Calculations on the fourth transition state in the aqueous cleavage of the Sn-O bond of Sn(OH)3-OGa(OH)2(H2O) (a cluster model of an oxide of In, Ga, Zn or Sn, such as IGZO or ITO) by H2O2 (keeping its O-O bond) (3 further explicit waters, etchant at 1 mol/L, a path on which the metal first binds the new group; at this point: Sn-O breaks) with ωB97M-V/SMD//B3LYP-D4 yield a net atomic charge of the tin centre from intrinsic atomic orbitals of 1.96 e and an IAO atomic charge on the departing O atom of -0.72 e.